Computed values

| Formula | Symmetry | System | Theory | Remark | Result |
|---|---|---|---|---|---|
| sapphire (Al$_2$O$_3$) | - | C-C pair (C$_{\mathrm{O}}$–C$_{\mathrm{Al}}$), charge -1, C1 symmetry, local vibrational mode: the 2nd highest of 3 | RPBE at r²SCAN's lattice | its lab check passed, but had no case like this | ν$_{harm}$ 943 1/cm |
| cubic Ru | Fm$\bar{3}$m | (111) coherent twin boundary, 3% compressive strain normal to the plane, including the work done against the constant normal stress | PBEsol on r²SCAN geometries | not checked against measurements | fault energy per unit area -341 mJ/m² |
| monoclinic HfO$_2$ | P2$_1$/c | Se at the O position, 3-fold Hf-coordinated O site, mean distance 2.08 Å, total magnetic moment 0 μB for q = +4 and 1 μB for q = +3, metastable configuration for q = +4 | HISS | it has rearranged away from the named sites; one charge is never the lowest (negative U); the host also self-traps holes; such values missed their lab check | E$_{em}$^vert (h⁺ capture, initial q = +3) 0.25 eV; vertical absorption energy for exciting a valence band electron to the defect at charge +4 4.43 eV |
| amorphous InGaZnO_x (In/Ga/Zn molar ratio 3/2/1) | - | Zn atom (bonded to 5 O; 3.65 Å from the defect) at an O vacancy holding one H (charge +1; as H on metal; the missing O was bonded to 3 In and 1 Ga; nearest metals Ga at 2.1 Å, In at 2.2 Å, In at 2.3 Å, In at 2.6 Å and Zn at 3.6 Å) | LAK on r²SCAN geometries | such values missed their lab check; a learned potential made the glass | electric quadrupole interaction constant C_Q(⁶⁷Zn) 25.1 MHz |
| a-InGaO (In:Ga = 1:1) | - | In atom (neighbours O at 2.15, 2.16, 2.19, 2.22 and 2.25 Å; nearest metal Ga at 3.20 Å; 4.97 Å from the defect) at an O vacancy (charge +1; the missing O was bonded to 2 In and 1 Ga; nearest metals In at 1.9 Å, In at 2.0 Å, Ga at 2.3 Å, Ga at 3.6 Å and Ga at 3.6 Å) | DFT (r2SCAN) | not checked against measurements; a learned potential made the glass; this method's Ga and In couplings were 30 to 70% too small in two measured radicals; the isotropic part lacks core polarization; this form is never the stable one in HSE06 | Fermi contact term for ¹¹⁵In 96.0 MHz; ¹¹⁵In A-tensor principal value (smallest by absolute value) 94.8 MHz; ¹¹⁵In hyperfine coupling tensor principal component (intermediate in magnitude) 95.0 MHz; largest-magnitude principal value of the ¹¹⁵In hyperfine tensor 98.2 MHz |
| Sc-doped wurtzite AlN with Sc on 33.3% of cation sites | - | (0001) film, equibiaxial strain -3%, one SQS realization, cell contents Al$_{32}$Sc$_{16}$N$_{48}$ | DFT (LDA) | not checked against measurements | √(C$_{33}$^D/ρ) 9.26 km/s |
| reaction in which HF$_2$⁻, accompanied by NH$_4$⁺, splits the Si–N bond of the silicon nitride model fragment Si(NH$_2$)$_2$F-NHSiH$_3$ in an aqueous medium | - | associative reaction path, 1 M etchant as a preformed complex, 3 added explicit waters | ωB97M-V/C-PCM//B3LYP-D4 | this method missed its lab check | G(product complex) − G(separated reactants) at 25 °C -101.2 kJ mol⁻¹ |
| TaCl$_5$ on Si$_{0.5}$Ge$_{0.5}$(100)-(2×1):Cl, one Cl on every dimer atom | - | coverage 0.82 × 10¹⁴ cm⁻², molecular state | HSE06-D3//r²SCAN+rVV10 | not checked against measurements; one random arrangement of the alloy | adsorbate binding energy E$_b$ (more negative = stronger binding) -0.57 eV |
| a-InGaO (In:Ga = 1:5) | - | Ga atom (neighbours O at 1.84, 1.87, 1.89, 1.94 and 2.10 Å; nearest metal Ga at 2.84 Å), defect-free quenched configuration #1 | HSE06 ΔSCF on r²SCAN geometries | not checked against measurements; a learned potential made the glass | Ga 2p binding energy relative to the average for gallium in the defect-free film -0.53 eV |
| a-InGaO (In:Ga = 3:1) | - | O atom (bonded to 3 In at 2.03 to 2.10 Å), defect-free quenched configuration #4 | HSE06 on r²SCAN geometries | such values missed their lab check; a learned potential made the glass | ¹⁷O quadrupole coupling C_Q (eQV_zz/h) 5.63 MHz |
| diamond cubic Si | Fd-3m | Ga on Si's site, charge -1, no free-carrier scattering, 1e20 defects/cm³, 300 K, relaxation-time approximation | PBEsol (partly with r²SCAN force constants) + T-matrix and Boltzmann transport | the same calculation in r2SCAN missed its lab check on dopants that give free carriers | phonon frequency f_50 at 50% of the accumulated κ$_{ph}$ 1.6 THz; phonon mean free path (MFP) at which cumulative κ reaches 50% of the total 1400 nm |
| TiN(111) surface with a full O monolayer at bulk-continuation N sites, one in three O present as O-H | - | reaction O-[C5H13O2Si]* + Hf(NMe2)4 → O-Hf(NMe2)3* + [C5H13O2Si]NMe2 (Hf(NMe2)4 = tetrakis(dimethylamido)hafnium) at a full inhibitor layer of trimethoxy(propyl)silane (bound by Si(nPr)(OMe)3 + H* → SiC5H13O2* + CH4O; 1.8 per nm²), lateral cell area 1.62 nm², under 10 Pa of gas | transition-state theory on rev-vdW-DF2//r²SCAN+rVV10 | not checked against measurements; from a constrained structure, not a true saddle; other bonds change too; the final products' energy is unknown; with estimated vibrations | log10(net TOF / s⁻¹) at 150 °C, without competing reactions -51.8; log10(net TOF / s⁻¹) at 250 °C, without competing reactions -42.9; log10(net TOF / s⁻¹) at 350 °C, without competing reactions -36.9 |
| indium–gold neutral-atom pair in isolation | - | energy: CM frame, scattering: classical, potential: repulsive part, state: lowest found | scalar-relativistic PBE0 | not checked against measurements | transport cross-section σ$_{tr}$ at E = 100 eV 5.76 Å²; transport cross-section σ$_{tr}$ at E = 300 eV 3.78 Å²; transport cross-section σ$_{tr}$ at E = 1000 eV 2.17 Å²; transport cross-section σ$_{tr}$ at E = 3000 eV 1.22 Å² |
| amorphous In-Ga-Zn oxide (In:Ga:Zn = 4:2:3) | - | Zn atom (bonded to 5 O; 3.54 Å from the defect) at interstitial H (charge +1; as a hydroxyl; nearest metals In at 2.6 Å, In at 2.7 Å, Zn at 2.9 Å, In at 3.2 Å and In at 3.3 Å) | LAK on r²SCAN geometries | such values missed their lab check; a learned potential made the glass | electric quadrupole interaction constant C_Q(⁶⁷Zn) 22.6 MHz |
| cubic Sc$_2$O$_3$ | - | Ti at the Sc position, lattice site of multiplicity 8 and Wyckoff letter a, bonded to 6 O, bond lengths averaging 2.12 Å | G0W0@r²SCAN + r²SCAN relaxation energies | less sure for a partly filled d or f shell; the host's gap may be too narrow; not converged with the cell's size; not checked against measurements | (+1/0) defect level above the top of the valence band 4.00 eV |
| hydroxylated α-quartz SiO$_2$(0001) (9.7 geminal silanols/nm²) | - | etch step (*O)2SiF2 + HBr(g) → (*O)SiBrF2 + *OH (HBr breaking the Si-O back bond), simulation cell of 1.44 nm² | r²SCAN+rVV10 | charges from the smooth valence density | total Bader charge of the gas-derived atoms at the transition state 0.02 e; Bader charge summed over all atoms from the incoming gas in the adsorbed-product configuration 0.01 e |
| a-InZnO (In:Zn = 1:3) | - | O atom (bonded to 1 In and 3 Zn; 3.87 Å from the defect) at an O vacancy holding one H (charge +1; as H on metal; the missing O was bonded to 3 In and 1 Zn; nearest metals Zn at 2.0 Å, In at 2.1 Å, In at 2.2 Å, In at 2.7 Å and Zn at 2.8 Å) | LAK on r²SCAN geometries | such values missed their lab check; a learned potential made the glass | ¹⁷O quadrupole coupling C_Q (eQV_zz/h) -2.84 MHz |
| single Rh atom on freestanding pristine graphene | - | - | r²SCAN+rVV10 | this method missed its lab check | −ΔE$_{ads}$ at the most stable site, relative to the free atom 1.39 eV; saddle-point energy for passing through, measured from the free-atom limit 7.07 eV; energy relative to bulk Rh at its deepest site 4.40 eV; transition-state energy of through-layer migration, bulk rhodium as reference 12.86 eV |
| reactant complex of the gas-phase reaction Si(CH3)3(NHSi(CH3)3) + B(OH)(OSiH3)2 → Si(CH3)3(OB(OSiH3)2) + Si(CH3)3(NH2) | - | singlet; second reactant: a molecular model of boron's hydroxyl; surface modeled: silica | PW6B95-D3(BJ)//ωB97X-D3(BJ) | not checked against measurements | relative enthalpy ΔH at 298 K (isolated reactants taken as zero) -33.1 kJ mol⁻¹ |
| gaseous LiH | - | name: lithium hydride | CCSD(T)//ωB97X-D3(BJ) | not checked against measurements; more diffuse functions might bind the anion more | negative-ion vertical detachment energy 0.33 eV |
| amorphous InGaZnO$_4$ generated with a cooling rate of 270 K/ps | - | O atom (neighbours Ga at 1.88 Å (which has 4 O), Zn at 1.99 Å (4 O), Zn at 2.00 Å (4 O), In at 2.48 Å (5 O); 2.78 Å from the defect) at an O vacancy (charge +1; the missing O was bonded to 2 In and 2 Zn; nearest metals Zn at 1.8 Å, In at 2.0 Å, Zn at 2.1 Å, In at 2.4 Å and Ga at 3.4 Å) | HSE06 on r²SCAN geometries | not checked against measurements; a learned potential made the glass; it may ionize in a larger cell; this form is never the stable one in HSE06 | ¹⁷O isotropic hyperfine coupling constant -88.0 MHz; principal ¹⁷O hyperfine coupling constant of smallest magnitude -81.0 MHz; intermediate-magnitude ¹⁷O A-tensor principal component -81.0 MHz; largest-magnitude principal value of the ¹⁷O hyperfine tensor -102 MHz |
| sandwich of non-crystalline Al$_2$O$_3$ between molybdenum (110) slabs enriched in oxygen by 6.2 atoms per nm² | - | Nb on Al's site (2.1 Å into the amorphous Al2O3 from the electrode's outer plane; nearest its centre are Nb at 0.0 Å, O at 2.0 Å and O at 2.0 Å) in a stack | PBEsol on r²SCAN geometries | atoms' shifts narrowly missed their lab check; one small model of the interface; the stack has a lower, rebuilt form | defect-induced initial-state Al 2p core-level shift for one atom 3.5 Å from the defect center 0.01 eV; defect-induced initial-state O 1s core-level shift for one atom 3.5 Å from the defect center -0.28 eV; defect-induced initial-state Al 2p core-level shift for one atom 3.6 Å from the defect center 0.02 eV |
| polar orthorhombic (Pca21) Hf0.5Zr0.5O2 with Mg on 3.12% of the cation sites and compensating vacancies on 1.56% of the O sites | - | (001) film at -3% biaxial strain, one quasi-random Zr16Hf15MgO63 cell, single domain, axis 1 the long one and 3 along the polarization as counted from fluorite | r²SCAN+rVV10 | not checked against measurements | elastic constant C$_{44}$ 89 GPa; elastic constant C$_{55}$ 101 GPa; elastic constant C$_{66}$ 146 GPa |
| monoclinic ZrO2 | P21/c | Ca on Zr's site, net spin 1 μB at charge -1 and 0 μB at charge -2 | DD-r²SCAN | one charge is never the lowest (negative U) | generalised configuration coordinate offset ΔQ between the -1 and -2 charge states 2.50 amu^½ Å; maximum displacement of any atom between the q = -1 and q = -2 geometries 0.18 Å |
| 2H-MoS$_2$ (P63/mmc) substitutionally doped with arsenic to 7.7×10²⁰ cm⁻³ (2.08% of the sulfur sites) | - | bulk layered material, ordered neutral dopants, lattice constants fixed at pristine r2SCAN+rVV10 values, SOC neglected | r²SCAN on r²SCAN+rVV10 geometries | the same calculation in HSE06 missed its lab check | calculated bandgap shift upon doping, measured between the host-like band edges -0.059 eV |
| Si-terminated PtSi(011) slab with F substituted at one Si site 1.9 Å below the surface | - | axes chosen so that b < a < c | rev-vdW-DF2 | this method missed its lab check on pure metals; metastable, as a structure with a displaced host atom lies over 1 eV lower | energy to replace one silicon atom with fluorine, referred to gaseous HF less half a molecule of H$_2$ and to solid silicon 2.96 eV; segregation energy E$_{seg}$ with respect to the same type of site at a depth of 5.1 Å (negative if this site is favoured) 0.55 eV |
| bare Mo(110) versus amorphous Si$_3$N$_4$ with surface densities of 4.3 nm⁻² NH$_2$ and 4.3 nm⁻² NH | - | initial uptake of MoCl5 after the inhibitor methanesulfonic acid (100 Pa; a layer with a one-molecule gap in each cell wherever it stays), p$_{precursor}$ = 10 Pa | transition-state theory on optB88-vdW//r²SCAN+rVV10 (no better than guessing on published processes) | r2SCAN+rVV10 missed its lab check on sticking probabilities; first steps on ideal surfaces, not a film's selectivity; one patch of a glass that a learned potential made; the limits are for a further step that takes 1 s or no time; the slab has a lower form; this approach missed its lab check on selectivity; uptake on Mo(110) is rough; uptake on Si3N4 is rough | minimum log10 ratio of the uptake rate on Mo(110) to that on Si$_3$N$_4$ at 550 °C -5.2; upper bound on log10 of the uptake-rate ratio, Mo(110) to Si$_3$N$_4$, at 550 °C 3.8 |
| Al$_3$Sc(111)/Ru(0001) coincidence interface containing interstitial carbon | - | 0.87 nm² of interface per solute atom, supercell with 3:13 surface cells, rotation angle 16.1°, in-plane strains in Ru of 2.7% and 2.7% | DFT (r2SCAN) | this method missed its lab check; an idealized interface, with no sites tried inside the Ru; the conductor would break within itself first | effect of solute on work of separation, per solute atom, Rice-Wang (positive = cohesion-enhancing, negative = embrittling), Ru-side fracture surface carrying the solute -0.72 eV; W$_{sep}$(segregated) − W$_{sep}$(clean), solute on the Ru free surface -0.13 J m⁻² |
| monoclinic Ga$_2$O$_3$ | - | Zn interstitial, in the energetically most favorable arrangement on its migration route | hybrid DFT (HSE06) | a rival form or path lies close; not checked against measurements | Ω$_{rel}$ for q = +2 with E$_F$ at the valence-band maximum 15.4 Å3; relaxation volume at charge +2, Fermi level at the bottom of the conduction band 30.2 Å3 |
| a-Si$_3$N$_4$ with an areal density of 4.3 per nm² for NH$_2$ and 4.3 per nm² for NH | - | reaction N-H* + MoO2Cl2 → N-MoO2Cl* + HCl at a full inhibitor layer of 1,2,4-triazole (bound by triazole + NH2* → C2H2N3* + NH3; 3.4 per nm²), A = 1.16 nm² per cell | ωB97M-V//r²SCAN+rVV10 | not checked against measurements; its edge-sharing tetrahedra may be unusually reactive; one patch of a glass that a learned potential made; other bonds change too; the slab has a lower form | reaction energy from the separated reactants to the adsorbed products -0.10 eV; ΔE$_{rxn}$ (separated reactants → separated products) 0.58 eV |
| the gas-phase dissociation Pt(MeCp)Me2⁺ → Pt(MeCp)Me⁺ + CH3 | - | - | ωB97M-V//ωB97X-D3(BJ) | not checked against measurements | 0 K dissociation energy 2.68 eV |
| hydrogenated amorphous silicon carbonitride (SiCN:H) with 21% H (modelled as Si46N32C26H28) | - | one H2 molecule, at one cell's lowest site, centred 2.6 Å from the nearest atom of the undisturbed glass, closest contact H to H 2.51 Å | PBE0-D3(BJ) on r²SCAN+rVV10 geometries | not checked against measurements; the glass is a bond-switching model; for the intact gas, which may also react with the glass | solution energy (relative to the free gas, negative if bound) -0.19 eV |